Simulation summary

crystal & space group & system & functional & E$_{surf}$ [J/m²] \\
\hline
HfNb3C2N2 & Cm & (010) surface, 4.6 Å film & r²SCAN & 3.01 \\